Simulation summary

| compound | space group | system | theory | calculated band gap [eV] |
|---|---|---|---|---|
| Ta5Ti3 | P4/mmm | - | DFT (LDA) | 0.00 |
| ordered Sr₂AsCl₀.₅Br₀.₅ | No. 2 | at a pressure of 6 GPa | r2SCAN0 | 1.63 |
| CsKInBi | No. 160 | at a pressure of 2 GPa | DFT-HSE06 | 0.76 |
| Ti₂CrMo | No. 123 | cell parameters taken from V₂CrMo | DFT-HSE06 | 0.00 |